DFT results

Pd₄V₃ (P6/mmm, No. 191) by HSE06 hybrid DFT -> density of states within about 0.2 eV of the Fermi level 0.680 states/eV per atom
AgCu5 (P4/mmm), at 5 GPa by rev-vdW-DF2 -> density of states within about 0.2 eV of the Fermi level 0.296 states/eV per atom
SnGaCo (F4̄3m, No. 216) by LDA (VWN) -> density of states within about 0.2 eV of the Fermi level 0.676 states/eV per atom, mean Fermi velocity 5.997 10⁵ m/s
Ta₂Hf₂C₃N (Pmmm, No. 47) by MS-PBEl -> density of states within about 0.2 eV of the Fermi level 0.216 states/eV per atom
orthorhombic osmium diboride (Pmmn, No. 59), -2% biaxial strain in the (001) plane by rMS-RPBEl -> density of states within about 0.2 eV of the Fermi level 0.192 states/eV per atom, energy relative to the unstrained cell 16.96 meV/atom, mean in-plane stress, positive in tension -15.33 GPa
InAu₄Sc (Cmmm, No. 65) by optB86b-vdW -> density of states within about 0.2 eV of the Fermi level 0.354 states/eV per atom
Pt₂VS₆ (C2/m, No. 12) by rVV10 -> density of states within about 0.2 eV of the Fermi level 0.467 states/eV per atom, spin polarisation near the Fermi level 91.66 %, largest spin moment on one atom 1.065 μB
Ta3PdZn2 (P4/mmm) by rVV10 -> density of states within about 0.2 eV of the Fermi level 0.616 states/eV per atom
Al₃NiPtPdZr₃ (P6̄, No. 174) by HSEsol+SOC -> density of states within about 0.2 eV of the Fermi level 0.229 states/eV per atom
Ru₂MoZr₃ (P4/mmm, No. 123) by LAK -> density of states within about 0.2 eV of the Fermi level 0.653 states/eV per atom
silver hexathiohypodiphosphate (Ag₂PS₃) (Imm2, No. 44), on the lattice of Ag2AsS3 by DFT (PBEsol) -> density of states within about 0.2 eV of the Fermi level 0.506 states/eV per atom
HfTa2NbC4 (Pmm2), on the lattice of HfTa2VC4 by r2SCAN+SOC -> density of states within about 0.2 eV of the Fermi level 0.300 states/eV per atom
Zn₃Mo (Pmm2, No. 25), on the lattice of MoPd3 by rev-vdW-DF2 -> density of states within about 0.2 eV of the Fermi level 0.386 states/eV per atom, mean Fermi velocity 4.401 10⁵ m/s
InGeGaTe3 (I4mm) by r2SCAN+SOC (remark: doubtful: the average over energy may be far from the value at the Fermi level itself, and can even change the other way) -> density of states within about 0.2 eV of the Fermi level 0.339 states/eV per atom
AgAcPH (P4/nmm) by DFT (PBEsol) -> density of states within about 0.2 eV of the Fermi level 0.029 states/eV per atom
full-Heusler AlCo₂Cr by DFT (PBEsol) -> density of states within about 0.2 eV of the Fermi level 0.988 states/eV per atom, mean Fermi velocity 1.268 10⁵ m/s, spin polarisation near the Fermi level 99.48 %, largest spin moment on one atom 1.461 μB
Ti2Ru3Al (P4/mmm) by optB88-vdW -> density of states within about 0.2 eV of the Fermi level 0.408 states/eV per atom
Ga₂PtRhTi₂ (P6̄m2, No. 187) by rVV10 -> density of states within about 0.2 eV of the Fermi level 0.642 states/eV per atom
AuRh₂Ge (P4/mmm, No. 123), on the lattice of Rh2CuGe by r2SCAN meta-GGA -> density of states within about 0.2 eV of the Fermi level 0.447 states/eV per atom, mean Fermi velocity 4.288 10⁵ m/s
Mg₄SrBa (Imm2, No. 44) by r2SCAN meta-GGA -> density of states within about 0.2 eV of the Fermi level 0.801 states/eV per atom, Drude plasma energy (mean over directions) 3.206 eV, resistivity times mean free path, ρλ (mean over directions) 22.68 10⁻¹⁶ Ω m²
Hf₂N₂Te (P6₃/mmc, No. 194) by r2SCAN+rVV10 -> density of states within about 0.2 eV of the Fermi level 0.074 states/eV per atom
Ir5Pt3 (P4/mmm), at 5 GPa by HSE06 hybrid DFT -> density of states within about 0.2 eV of the Fermi level 0.948 states/eV per atom
Ba4MgSn (P4/mmm) by r2SCAN meta-GGA -> density of states within about 0.2 eV of the Fermi level 0.722 states/eV per atom
Zn₄NiLu (P6̄m2, No. 187) by WC -> density of states within about 0.2 eV of the Fermi level 0.493 states/eV per atom